Simulation summary

Calculations on ordered Sc0.8Al0.2N in No. 12 (ε_biax = +1% in the (010) plane) with DFT (PBE) yield a calculated minimum vertical band gap of 1.242 eV.
With HSE06 hybrid DFT, we obtain for MgPb4Se2Te3 in No. 119 a calculated minimum vertical band gap of 1.149 eV.
Calculations on HfSi2 in No. 225 with r2SCAN meta-GGA yield a ρ of 6.430 g/cm^3, a mean nearest-neighbour distance of 2.700 Å, an a of 6.235 Å and a shortest Hf–X distance (X any atom) of 2.700 Å. When HfSi2 (Cmcm) is measured, the density is 8.03 g/cm³ (theoretical density).
With PET-OMAD-S (machine-learned potential), we obtain for Tl2BiSbS4 in C2/m (+3% shear strain between [100] and [010]) an elastic strain energy of 2.509 meV/atom and a τ of 1.044 GPa.
With WC, we obtain for InBP2 in P-4m2 (remark: doubtful: so small a gap may close between the k-points) a calculated E_gap of 0.07 eV.
With DFT (PBEsol), we obtain for Bi2WO6 in No. 41 (+0.8% uniaxial strain parallel to [001]) a d_max from W to its first coordination shell of 1.866 Å and a mean strain normal to the load axis of -0.133 %.
Calculations on LiNiO2 in No. 166 (at a pressure of 10 GPa) with DFT (PBEsol) yield a mean density of states in a window of roughly ±0.2 eV centred on EF of 0.604 states/eV per atom, a ⟨vF⟩ of 1.685 10⁵ m/s, a spin polarization ratio near the Fermi energy of 99.91 % and a largest on-site spin moment of 0.730 μB.
Calculations on TiO2 in No. 152 with DFT (PBE) yield a ρ of 2.193 g/cm^3, a mean nearest-neighbour distance of 1.822 Å, an a of 5.755 Å, a unit-cell edge length c of 6.323 Å and an average Ti-site bond length (4 nearest neighbors) of 1.822 Å. In experiments on TiO2 (phase not stated), the density is 4.24 g/cm³ (given as specific gravity).